| Compound | Space group | Case | Method | ΔHf [eV per atom] |
|---|---|---|---|---|
| Al3BO6 | P21 | - | r2SCAN | -3.1 |
| RbPd5 | P6/mmm | - | PBE | 0.1 |
| CsPaO3 | C2/m | - | r2SCAN+rVV10 | -3.3 |
| RbGeCl3 | P21/m | - | r2SCAN+rVV10 | -1.6 |
| Pb3LaO4I | Cmcm | - | HSE06+D3 | -1.7 |
| cubic perovskite CsCaCl3 | Pm-3m | - | r2SCAN+rVV10 | -2.7 |
| ZrNi4Al8 | I4/mmm | - | r2SCAN | -0.6 |
| Cs2Mg2(SO4)3 | P3 | - | r2SCAN | -2.1 |
| Sr3LaRhO6 | R-3c | - | r2SCAN | -2.7 |
| Rh2CdGe | P4/mmm | - | r2SCAN | -0.4 |
| ThTe2 | P4/nmm | NM calculation | r2SCAN+rVV10 | -1.3 |
| PtTe | R-3m | - | r2SCAN+D4 | -0.4 |
| Sr2Sb | I4/mmm | - | r2SCAN | -1.1 |
| BaBiO2Cl | Cmcm | - | r2SCAN | -2.2 |
| Zn2TaN3 | Cmc21 | - | HSE06+D3 | -0.6 |
| PbSe2 | I4/mcm | - | r2SCAN+rVV10 | -0.4 |
| ZnAl | P4/mmm | - | r2SCAN | 0.0 |
| Ni6InSb | P-6m2 | - | r2SCAN | -0.1 |
| NbSBr | I-4m2 | - | r2SCAN | -1.2 |
| NaTlMg2Cl6 | P-31m | - | r2SCAN+rVV10 | -2.0 |
| Nd4HfTi3O14 | R-3m | - | r2SCAN | -3.6 |
| Ga3AlO6 | R3 | - | r2SCAN | -2.4 |
| α-NaFeO2-type SrHfN2 | - | - | r2SCAN | -1.6 |
| Ca2BeF6 | C2/c | - | r2SCAN+rVV10 | -4.0 |
| Ba3Ca2LaSi3 | Pmmn | - | PBE | -0.4 |
| IrPtSi3 | Pnma | - | r2SCAN | -0.5 |
| HgPtV2O8 | C2/m | - | r2SCAN | -1.7 |
| ZnAsO2Cl | P4mm | - | r2SCAN+D4 | -1.3 |
| LiCaAlF6 | P-31c | - | r2SCAN | -3.9 |
| KSiBO4 | P312 | - | r2SCAN | -2.7 |
| BaHgF4 | C2/m | - | r2SCAN | -2.9 |
| In4TiGe3O14 | R-3m | - | r2SCAN | -2.0 |